First-principles data

rev-vdW-DF2 run on RbAs4O6F [P1] finished: volume = 18.0 Å³/atom
DFT (r2SCAN) run on TaNbCN [R3m] finished: formation energy = -0.93 eV/atom
r²SCAN+rVV10 run on Rb2O [P21/c] finished: density = 4.16 g/cm³, cohesive energy = 2.60 eV/atom [experimental value: Rb2O (Fm-3m): cohesive energy 2.57 eV per atom; Rb2O (cubic, Fm-3m): density 4 g/cm³ (298 K)]
DFT (r2SCAN) run on K3U4O12 [P4mm] finished: density = 6.73 g/cm³, energy above competing phases = 27 meV/atom, cohesive energy = 6.28 eV/atom
DFT (r2SCAN) run on ThIr2B2 [I4/mmm] finished: volume = 14.9 Å³/atom
r²SCAN+rVV10 run on BaCaTe2 [P4/nmm] finished: calculated band gap = 1.75 eV
hybrid DFT (HSE06) run on CaMgBiI [P-3m1] finished: calculated band gap = 1.91 eV
r²SCAN+rVV10 run on K2CuRhBr6 [Fm-3m] finished: magnetic moment = 0.00 μB/atom